First-principles data

fully passivated Si(100)-2×1 with one NH₂ on each dimer atom along one side of the row and one H on each along the other, band of the antisymmetric deformation of CH3 bonded to Si (6 modes per cell) at the reacting site after the step N-H* + SiMe3(NMe2) → N-SiMe3* + HNMe2, simulation cell of 1.2 nm²
functional: DFT-PBEsol
remark: not checked against measurements; the product may have lower forms; rough, from few k-points
infrared band strength per cell, summed over the two in-plane axes: 45 km/mol

Q³ α-cristobalite SiO₂(101) surface (4.9 SiOH nm⁻²), band of the bend of OH bonded to Si (mixed with the Si-O stretch of OH bonded to Si; the higher in wavenumber of 2 such; one mode per cell) at the reacting site after the step O-H* + SiH2I2 → O-SiH2I* + HI, simulation cell of 1.6 nm²
functional: DFT-PBEsol
remark: not checked against measurements; the product may have lower forms
IIR per cell (E ⊥ surface): 100 km/mol